DFT results

We ran r2SCAN molecular dynamics on the F primary knock-on atom (PKA) in AlF3 (aluminum fluoride) (α-AlF3, 2-fold coordinated by Al, 176-atom supercell at 0 K, recoil along [-0.81 -0.19 1 0.1], 79° from the nearest bond direction, impact parameter 0.8 Å to the F atom 3.3 Å ahead, single trajectory at 35.7 eV recoil energy) and found that its distance of the struck atom from its site (at 30.11 fs) is 2.85 Å, its distance of the struck atom from its site (at 44.79 fs) is 2.84 Å, its distance of the struck atom from its site (at 69.43 fs) is 2.70 Å, its distance of the struck atom from its site (at 103.52 fs) is 2.66 Å, its distance of the struck atom from its site (at 151.46 fs) is 2.84 Å and its distance of the struck atom from its site (at 229.11 fs) is 3.02 Å.